BeO (P42/mnm, no. 136), biaxially strained by -1% in the (001) plane
functional: DFT-PBEsol
E(ε) − E(0): 1.995 meV per atom
average in-plane normal stress (+ tensile, − compressive): -4.106 GPa

ordered SrHf0.5Ti0.5O3 (Amm2, no. 38), uniaxial ε_[100] = +2.4%, ε⊥ = 0
functional: DFT-PBEsol
E(ε) − E(0): 6.777 meV per atom
uniaxial stress σ (positive in tension): 7.116 GPa

SrNbSbS6 (P312), +3% uniaxial strain along [0001]
functional: MACE-MPA-0 (machine-learned potential)
E(ε) − E(0): 2.036 meV per atom
uniaxial stress σ (positive in tension): 0.844 GPa

TaNb4VN6 (P-6), +2% uniaxial strain along [1-100]
functional: CHGNet 0.3.0 (machine-learned potential)
E(ε) − E(0): 0.029 meV per atom
uniaxial stress σ (positive in tension): 0.733 GPa

SnSi3C2Ge2 (Cm), -2% uniaxial strain along [100]
functional: PET-OMat-S (machine-learned potential)
E(ε) − E(0): 4.511 meV per atom
uniaxial stress σ (positive in tension): -4.233 GPa

ordered Ta1.5Nb0.5O5 (Pm, no. 6), under uniaxial strain of +0.5% in the [001] direction
functional: PET-OMat-S (machine-learned potential)
E(ε) − E(0): 0.238 meV per atom
uniaxial stress σ (positive in tension): 1.092 GPa

ordered InP0.8As0.2 (I-4m2, no. 119), biaxially strained by -0.75% in the (001) plane
functional: PET-MAD-S 1.6+D3(BJ) (machine-learned potential)
E(ε) − E(0): 0.710 meV per atom
average in-plane normal stress (+ tensile, − compressive): -0.592 GPa

ordered AlAs0.5Sb0.5 (C222, no. 21), under uniaxial strain of -3% in the [100] direction
functional: DFT-PBE
E(ε) − E(0): 4.684 meV per atom
uniaxial stress σ (positive in tension): -1.803 GPa

ordered RuGe0.75Sn0.25 (R3, no. 146), biaxially strained by +1.6% in the (0001) plane
functional: vdW-DF-cx
E(ε) − E(0): 7.572 meV per atom
average in-plane normal stress (+ tensile, − compressive): 4.897 GPa

GeSe, atomically thin sheet, under an in-plane biaxial strain of +0.5%
functional: DFT (LDA)
E(ε) − E(0): 0.437 meV per atom
average in-plane stress (tensile positive): 0.383 N/m

Ge2CO2, atomically thin sheet, under an in-plane biaxial strain of +3%
functional: PBE+D3
E(ε) − E(0): 18.39 meV per atom
average in-plane stress (tensile positive): 4.688 N/m

Li8GeO6 (P63cm, no. 185), uniaxial ε_[1-100] = +1%, ε⊥ = 0
functional: PET-OMat-S (machine-learned potential)
E(ε) − E(0): 0.406 meV per atom
uniaxial stress σ (positive in tension): 1.346 GPa

Cs2SnBr2I4 (Imm2, no. 44), under uniaxial strain of +1.6% in the [001] direction
functional: PET-OMAD-S (machine-learned potential)
E(ε) − E(0): 0.414 meV per atom
uniaxial stress σ (positive in tension): 0.200 GPa

rutile SnO2, uniaxial ε_[001] = +3%, ε⊥ = 0
functional: DFT (LDA)
E(ε) − E(0): 12.96 meV per atom
uniaxial stress σ (positive in tension): 11.40 GPa

FePtPdNi (Pmmm), +3% biaxial strain in the (001) plane
functional: EAM (force field)
E(ε) − E(0): 10.24 meV per atom
average in-plane normal stress (+ tensile, − compressive): 3.874 GPa

MoWS2Te2 (P-6m2), +0.75% biaxial strain in the (0001) plane
functional: PBE+D3(BJ)
E(ε) − E(0): 1.515 meV per atom
average in-plane normal stress (+ tensile, − compressive): 1.665 GPa

Hf2ZrNbO8 (Pmm2), +2.4% uniaxial strain along [001]
functional: DFT-PBEsol
E(ε) − E(0): 5.050 meV per atom
uniaxial stress σ (positive in tension): 6.472 GPa

ordered Sn0.25Ge0.25Si0.5O2 (P1, no. 1), biaxially strained by -0.5% in the (001) plane
functional: DFT-PBE
E(ε) − E(0): 0.240 meV per atom
average in-plane normal stress (+ tensile, − compressive): -0.172 GPa

ScInAl2O6 (R3), -3% uniaxial strain along [0001]
functional: SevenNet-0 (machine-learned potential)
E(ε) − E(0): 5.624 meV per atom
uniaxial stress σ (positive in tension): -5.800 GPa

ordered Mg0.25Cd0.375Zn0.375O (P3m1, no. 156), uniaxial ε_[0001] = +2.4%, ε⊥ = 0
functional: DFT-PBEsol
E(ε) − E(0): 4.341 meV per atom
uniaxial stress σ (positive in tension): 4.580 GPa

ordered Hf0.5Ti0.5SiC2 (P3m1, no. 156), ε_biax = +3% in the (0001) plane, all other strains zero
functional: PET-OMAD-S (machine-learned potential)
E(ε) − E(0): 26.94 meV per atom
average in-plane normal stress (+ tensile, − compressive): 10.84 GPa

NbP (P-6m2, no. 187), biaxially strained by -1.5% in the (10-10) plane
functional: PET-OMAD-S (machine-learned potential)
E(ε) − E(0): 7.184 meV per atom
average in-plane normal stress (+ tensile, − compressive): -4.809 GPa

Hg4TeSe3 (P-43m), +3% biaxial strain in the (001) plane, other dimensions held
functional: Stillinger-Weber (force field)
E(ε) − E(0): 16.83 meV per atom
average in-plane normal stress (+ tensile, − compressive): 2.889 GPa

YZrCl2, atomically thin sheet, under an in-plane biaxial strain of +3.6%
functional: PET-MAD-S 1.6 (machine-learned potential)
E(ε) − E(0): 20.67 meV per atom
average in-plane stress (tensile positive): 3.062 N/m